Computed values

crystal	case	method	remark	activation energy from the adsorbed state [eV]	ΔETS (vs. separated reactants) [eV]	Eb,rev from an intermediate state [eV]	overall energy barrier including desorption (largest rise from any state to a subsequent one) [eV]
α-cristobalite SiO2(101) with a single-silanol density of 4.9 nm⁻²	reaction O-H* + BCl3 + NMe3 → O-BCl2* + NMe3·HCl (first ligand exchange), simulation box cross-sectional area: 1.63 nm2	r2SCAN+rVV10	this method missed its lab check on barriers; a higher saddle may lie on the way; other bonds change too	0.89	-1.27	1.61	1.47